Computed values

With RPBE, we obtain for diffusion of the pair of substitutional P and a vacancy on Si sites along the (112)[1-10] symmetric tilt grain boundary in C11b WSi2 (remark: not checked against measurements) a migration barrier (along [1-10]) of 2.30 eV, a migration barrier (along [11-1]) of 2.56 eV, a migration barrier in the easiest direction minus the bulk's of 1.41 eV and a migration barrier in the easiest direction minus the bulk's, plus the segregation energy of -0.39 eV.
With optB86b-vdW on r2SCAN geometries, we obtain for vacancy-mediated migration of Li in hexagonal titanium carbosilicide (Ti3SiC2) (space group P63/mmc, no. 194) (on the Si sublattice, in a pair with one Si vacancy) (remark: not checked against measurements; activation energies built on it missed their lab check) a migration barrier (within the (001) plane) of 0.85 eV and a top of the highest hop in which the guest moves (above the lowest guest-vacancy pair) of 0.82 eV.
Calculations on the Ni–vacancy pair moving on the Zr sublattice in rock-salt zirconium(III) nitride (space group Fm-3m, no. 225) (path: the lowest for long-range travel) with DFT (PBEsol) (remark: not checked against measurements) yield a migration barrier of 2.72 eV.
With DFT (PBEsol), we obtain for diffusion of the pair of substitutional In and a vacancy on Al sites along the Σ5 (210)[001] symmetric tilt grain boundary in L12 Al3Sc (remark: not checked against measurements) a migration barrier (along [001]) of 0.91 eV, a migration barrier (along [1-20]) of 0.91 eV, a migration barrier in the easiest direction minus the bulk's of -0.14 eV and a migration barrier in the easiest direction minus the bulk's, plus the segregation energy of -1.39 eV.
With RPBE on r2SCAN geometries, we obtain for La_{i} diffusion in cubic tungsten mononitride (WN) (space group Pm-3m, no. 221) (remark: not checked against measurements; a lower resting form isn't counted; a structure wasn't relaxed in its final electronic state; a lower path may be missing) a migration barrier (in all three dimensions) of 5.31 eV and a solution energy at the highest saddle (against bulk La) of 9.14 eV.
With RPBE, we obtain for diffusion of the interstitial O along the metastable form of the coincidence interface of Al3Sc(111) with N-terminated wurtzite AlN(000-1) (4:13 coincidence cell, rotation angle 13.9°, AlN strained by 3.2% and 3.2%) (remark: the same calculation in r2SCAN missed its lab check; an idealized interface; the clean interface may be only metastable) a migration barrier (along [10-1]) of 1.20 eV, a migration barrier (along [-12-1]) of 1.20 eV, a migration barrier in the easiest direction minus the bulk's of 0.68 eV and a migration barrier in the easiest direction minus the bulk's, plus the segregation energy of -1.23 eV.
Calculations on Ge migration by the vacancy mechanism in Nb2N (space group P-31m) (on Nb's site, paired with a vacancy of Nb) with RPBE on r2SCAN geometries (remark: not checked against measurements; activation energies built on it missed their lab check) yield a migration barrier (within the (001) plane) of 3.15 eV, a upper bound on the migration barrier (in all three dimensions) of 3.15 eV and a top of the highest hop in which the guest moves (above the lowest guest-vacancy pair) of 0.77 eV.
With RPBE on r2SCAN geometries, we obtain for vacancy-mediated migration of Ca in cubic elemental rhodium (Rh) (space group Fm-3m, no. 225) (on the Rh sublattice, in a pair with one Rh vacancy) (remark: not checked against measurements) a migration barrier (in all three dimensions) of 1.67 eV, a top of the highest hop in which the guest moves (above the lowest guest-vacancy pair) of 0.28 eV and a solute-vacancy binding energy (positive if they attract) of 0.51 eV.
With HSE06 hybrid DFT, we obtain for Ta_{i} diffusion in corundum (aluminum(III) oxide) (path: the lowest for long-range travel along one line, charge +2) (remark: not checked against measurements) a migration barrier of 2.84 eV.
Calculations on vacancy-mediated migration of Pd in orthorhombic iridium monosilicide (IrSi) (space group Pnma, no. 62) (Si-site species + V_Si pair, cell setting with b < a < c) with PBEsol on r2SCAN geometries (remark: not checked against measurements; an upper bound; activation energies built on it missed their lab check) yield a migration barrier (along [010]) of 0.76 eV, a upper bound on the migration barrier (in all three dimensions) of 1.95 eV and a top of the highest hop in which the guest moves (above the lowest guest-vacancy pair) of 0.16 eV.
Calculations on vacancy-mediated migration of Ca in cubic gold (Au) (space group Fm-3m, no. 225) (on the Au sublattice, in a pair with one Au vacancy) with RPBE on r2SCAN geometries (remark: not checked against measurements) yield a migration barrier (in all three dimensions) of 0.39 eV, a top of the highest hop in which the guest moves (above the lowest guest-vacancy pair) of 0.27 eV and a solute-vacancy binding energy (positive if they attract) of 0.08 eV.
Calculations on vacancy-mediated migration of Sb in tetragonal dititanium nitride (Ti2N) (space group P42/mnm, no. 136) (on the Ti sublattice, in a pair with one Ti vacancy) with optB86b-vdW on r2SCAN geometries (remark: not checked against measurements; activation energies built on it missed their lab check) yield a migration barrier (in all three dimensions) of 2.64 eV and a top of the highest hop in which the guest moves (above the lowest guest-vacancy pair) of 2.14 eV.
With PBEsol on r2SCAN geometries, we obtain for vacancy-mediated migration of Sn in hexagonal niobium diboride (NbB2) (space group P6/mmm, no. 191) (on the Nb sublattice, in a pair with one Nb vacancy) (remark: not checked against measurements; activation energies built on it missed their lab check) a migration barrier (within the (001) plane) of 5.19 eV, a upper bound on the migration barrier (in all three dimensions) of 8.40 eV and a top of the highest hop in which the guest moves (above the lowest guest-vacancy pair) of 0.98 eV.
Calculations on Mo_{i} diffusion in orthorhombic titanium monosilicide (TiSi) (space group Pnma, no. 62) (cell edges ordered b < c < a) with r2SCAN meta-GGA (remark: not checked against measurements) yield a migration barrier (along [010]) of 0.78 eV, a migration barrier (in all three dimensions) of 1.14 eV, a solution energy at the highest saddle (against bulk Mo) of 6.25 eV, an energy of the true interstitial above the lowest form, where it takes a host atom's site of 0.15 eV and a migration barrier as a true interstitial, never resting on a host atom's site of 0.62 eV.
With optB86b-vdW on r2SCAN geometries, we obtain for Mn_{i} diffusion in tetragonal Nb4N3 (space group I4/mmm, no. 139) (remark: not checked against measurements; a lower path may be missing) a migration barrier (in all three dimensions) of 2.54 eV and a solution energy at the highest saddle (against bulk Mn) of 6.32 eV.
With optB86b-vdW on r2SCAN geometries, we obtain for vacancy-mediated migration of Ga in hexagonal osmium (Os) (space group P63/mmc, no. 194) (on the Os sublattice, in a pair with one Os vacancy) (remark: not checked against measurements) a migration barrier (within the (001) plane) of 2.95 eV, a upper bound on the migration barrier (in all three dimensions) of 3.03 eV, a top of the highest hop in which the guest moves (above the lowest guest-vacancy pair) of 0.55 eV and a solute-vacancy binding energy (positive if they attract) of 0.53 eV.
Calculations on Ca migration by the vacancy mechanism in Nb (space group Im-3m) (on Nb's site, paired with a vacancy of Nb) with r2SCAN meta-GGA (remark: not checked against measurements) yield a migration barrier (in all three dimensions) of 0.97 eV, a top of the highest hop in which the guest moves (above the lowest guest-vacancy pair) of 0.02 eV and a solute-vacancy binding energy (positive if they attract) of 1.03 eV.
With RPBE on r2SCAN geometries, we obtain for Au_{i} diffusion in trigonal tungsten hemicarbide (W2C) (space group P-31m, no. 162) (remark: not checked against measurements) a migration barrier (within the (001) plane) of 1.36 eV, a migration barrier (in all three dimensions) of 2.48 eV and a solution energy at the highest saddle (against bulk Au) of 7.41 eV.
With HSE06 on r2SCAN geometries, we obtain for Ni migration by the interstitial mechanism in HfC (space group Fm-3m) (remark: not checked against measurements; a hybrid on so coarse a k-mesh is unreliable in a metal) a migration barrier (in all three dimensions) of 1.32 eV.
Calculations on diffusion of the interstitial N along the coincidence interface of RuAl(110) with N-terminated TiN(111) (matched at 13:21 surface cells, rotated by 11.3°, TiN strained by 1.7% and -1.2%) with DFT (PBEsol) (remark: the same calculation in r2SCAN missed its lab check; an idealized interface) yield a migration barrier (along [001]) of 1.87 eV, a migration barrier (along [1-10]) of 1.87 eV, a migration barrier in the easiest direction minus the bulk's of 0.07 eV and a migration barrier in the easiest direction minus the bulk's, plus the segregation energy of -0.18 eV.
Calculations on He_{i} diffusion in cubic scandium sesquioxide (path: the lowest for long-range travel, charge 0) with r2SCAN meta-GGA (remark: not checked against measurements) yield a migration barrier of 1.11 eV, a migration volume (positive if pressure raises the barrier) of 2.2 Å³, a slope of the migration barrier with tensile biaxial strain in the (001) plane (minimum over orientations) of -46 meV/%, a slope of the migration barrier with tensile biaxial strain in the (001) plane (maximum over orientations) of 5 meV/%, a slope of the migration barrier with tensile strain under uniaxial stress along [110] (minimum over orientations) of -44 meV/% and a slope of the migration barrier with tensile strain under uniaxial stress along [110] (maximum over orientations) of 12 meV/%.
With r2SCAN meta-GGA, we obtain for vacancy-mediated migration of Ca in orthorhombic titanium disilicide (TiSi2) (space group Cmcm, no. 63) (substituting for Si, with an Si vacancy partner, cell setting a < c < b) (remark: not checked against measurements; activation energies built on it missed their lab check) a migration barrier (along [100]) of 1.89 eV, a upper bound on the migration barrier (within the (010) plane) of 2.03 eV, a upper bound on the migration barrier (in all three dimensions) of 3.26 eV and a top of the highest hop in which the guest moves (above the lowest guest-vacancy pair) of 1.89 eV.
With r2SCAN meta-GGA, we obtain for diffusion of the Cu vacancy along the coincidence interface of Al-terminated θ-CuAl2(001) with N-terminated WC-type TaN(0001) (3:15 coincidence cell, rotation angle 15°, TaN strained by 0.1% and -3.7%) (remark: this method missed its lab check; an idealized interface; may depend on the cell's width) a migration barrier (along [010]) of 1.02 eV, a migration barrier (along [-100]) of 1.02 eV, a migration barrier in the easiest direction minus the bulk's of 0.18 eV and a migration barrier in the easiest direction minus the bulk's, plus the segregation energy of -0.61 eV.
With HSE06 on r2SCAN geometries, we obtain for W migration by the interstitial mechanism in ZrC (space group Fm-3m) (remark: not checked against measurements; a hybrid on so coarse a k-mesh is unreliable in a metal) a migration barrier (in all three dimensions) of 1.75 eV.